Simulation summary

CNbTa (P3m1, #156) by DFT-LDA → calculated bandgap energy 0.00 eV